Simulation summary

At the transition-state theory with Eckart tunneling on ωB97M-V//ωB97X-D3(BJ) (ωB97X-V for some structures) level, RuCl2(CO)3 + SiCl2 → Ru(SiCl3)Cl(CO)3 (insertion, gas phase) (remark: this method missed its lab check on rates; in ωB97M-V at 300 °C it's limited by collisions, so only an upper bound; overstated, as the saddle lies below the reactants; may be far slower at low pressure) shows a log10 k at 100 °C (high-pressure limit, k in cm³ molecule⁻¹ s⁻¹) of -9.6, a log10 k at 200 °C (high-pressure limit, k in cm³ molecule⁻¹ s⁻¹) of -9.5, a log10 k at 300 °C (high-pressure limit, k in cm³ molecule⁻¹ s⁻¹) of -9.5 and a log10 k at 400 °C (high-pressure limit, k in cm³ molecule⁻¹ s⁻¹) of -9.5.

According to transition-state theory with Eckart tunneling on ωB97M-V//ωB97X-D3(BJ), the gas-phase ligand exchange Pt(CH3)3Cp + GeH4 → PtH(CH3)2Cp + GeH3CH3 (remark: not checked against measurements; part of the path wasn't followed, so the barrier may be higher) has a log10 k at 100 °C (high-pressure limit, k in cm³ molecule⁻¹ s⁻¹) of -37.5, a log10 k at 200 °C (high-pressure limit, k in cm³ molecule⁻¹ s⁻¹) of -32.5, a log10 k at 300 °C (high-pressure limit, k in cm³ molecule⁻¹ s⁻¹) of -29.3 and a log10 k at 400 °C (high-pressure limit, k in cm³ molecule⁻¹ s⁻¹) of -26.9.